Computed values

Task: estimate the r2SCAN meta-GGA result for neutral antisite Ta on the Nb sublattice (Ta_Nb) in monoclinic TaNbGe4 in #12 (supercell of 48 atoms).
Answer: mean radial displacement of the defect's first coordination shell (positive outward) 0.001 Å and greatest distance moved by any host atom 0.005 Å

Q: What does r2SCAN meta-GGA give for a neutral Sb-on-In antisite (site 3 of 5) in In5P2Sb3 in Cm (40-atom cell)?
A: The mean radial displacement of the defect's first coordination shell (positive outward) is 0.054 Å and the greatest distance moved by any host atom is 0.150 Å.